Simulation summary

| formula | case | theory | remark | result |
|---|---|---|---|---|
| an isolated pair of neutral Ni and La atoms | lowest electronic state found, head-on collision, by centre-of-mass energy | scalar-relativistic r2SCAN | not checked against measurements | r_min at 300 eV 0.857 Å; r_min at 1000 eV 0.634 Å; r_min at 3000 eV 0.4553 Å |
| free pair of neutral phosphorus and technetium atoms | lowest-energy electronic solution found, head-on encounter, energy as ECM | scalar-relativistic Hartree-Fock | not checked against measurements | r_min at 1 eV 1.940 Å; r_min at 3 eV 1.778 Å; r_min at 10 eV 1.533 Å; r_min at 30 eV 1.292 Å; r_min at 100 eV 1.020 Å; r_min at 300 eV 0.778 Å |
| free pair of neutral germanium and lanthanum atoms | lowest-energy electronic solution found, head-on encounter, energy as ECM | scalar-relativistic PBE0 | not checked against measurements | r_min at 1 eV 1.970 Å; r_min at 3 eV 1.882 Å; r_min at 10 eV 1.701 Å; r_min at 30 eV 1.469 Å; r_min at 100 eV 1.173 Å; r_min at 300 eV 0.908 Å |
| free pair of neutral potassium and rubidium atoms | lowest-energy electronic solution found, head-on encounter, energy as ECM | scalar-relativistic PBE0 | not checked against measurements | r_min at 1000 eV 0.545 Å; r_min at 3000 eV 0.3733 Å |